Simulation summary

crystal	symmetry	case	method	ground-state Bader charge of In [e]	Δq_Bader(In) relative to the pristine bulk [e]
bixbyite indium sesquioxide	Ia3̄	substitutional Si on the In site (Si_In), charge +1, on the In site with 6 O at 2.18 Å, atom: In with 6 O at 2.11 to 2.31 Å, 3.3 Å from the defect	DFT-r2SCAN	1.92	-0.01
indium(III) phosphide (InP)	-	substitutional Zr on the In site (Zr_In), charge +1, atom: In with 4 P at 2.55 to 2.60 Å, 4.2 Å from the defect	DFT-r2SCAN	0.82	0.00